Formula & Case & Theory & Remark & Result \\
\hline
amorphous Ga-Zn oxide (Ga:Zn = 1:5) & O atom (bonded to 4 Zn; 2.77 Å from the defect) at an O vacancy holding one H (charge +1; as H on metal; the missing O was bonded to 4 Zn; nearest metals Zn at 1.9 Å, Zn at 2.0 Å, Zn at 2.0 Å, Zn at 2.4 Å and Zn at 3.1 Å) & HSE06 on r2SCAN geometries & such values missed their lab check; a learned potential made the glass & ¹⁷O QCC (C_Q) -2.72 MHz \\
amorphous Ga-Zn-O with Ga:Zn = 5:1 & O atom (bonded to 1 Ga and 2 Zn; to 1 Ga and 3 Zn without the defect; 3.21 Å from the defect) at an O vacancy (charge +2; the missing O was bonded to 3 Ga; nearest metals Ga at 2.2 Å, Ga at 2.3 Å, Ga at 2.4 Å, Ga at 2.9 Å and Ga at 3.3 Å) & DFT-r2SCAN & such values missed their lab check; a learned potential made the glass & ¹⁷O QCC (C_Q) -4.06 MHz; EFG tensor asymmetry 0.88 \\
amorphous In-Zn-O with In:Zn = 1:2 & O atom (bonded to 2 In and 2 Zn; 2.72 Å from the defect) at an O vacancy with one H 3.9 Å away (charge -1; as H on metal; the missing O was bonded to 1 In and 3 Zn; the metals nearest to the vacant site are In at 1.7 Å, Zn at 1.8 Å, In at 2.4 Å, In at 2.5 Å and Zn at 3.2 Å) & LAK on r2SCAN geometries & such values missed their lab check; a learned potential made the glass; it may ionize in a larger cell; metals trap two of the electrons, and in HSE06 such forms are almost never as stable as charge +1; includes a lasting rearrangement of the glass & ¹⁷O QCC (C_Q) 2.22 MHz \\
amorphous Ga-Zn oxide (Ga:Zn = 1:1) & O atom (neighbours Ga at 1.85 Å (which has 4 O), Ga at 1.86 Å (5 O), Zn at 2.00 Å (4 O); 1.65 Å from the defect) at an O vacancy (charge +2; the missing O was bonded to 2 Ga and 1 Zn; nearest metals Zn at 1.8 Å, Ga at 2.0 Å, Ga at 2.4 Å, Ga at 3.0 Å and Zn at 3.2 Å) & HSE06 on r2SCAN geometries & such values missed their lab check; a learned potential made the glass & ¹⁷O QCC (C_Q) 6.15 MHz; EFG tensor asymmetry 0.61 \\